[Si(C3H2O4)2(OH)2]2− in water, octahedral, singlet, ligand bound by 4 carboxyl O; ligand, in any protonation state: malonate | ωB97M-V/SMD//B3LYP-D4 with no outer waters | intrinsic atomic orbital (IAO) charge of the Si atom: 1.81 e | mean intrinsic atomic orbital charge per malonate ligand: -1.34 e | average OH ligand charge (IAO): -0.57 e | charge of the most positive hydrogen atom in the intrinsic atomic orbital basis: 0.390 e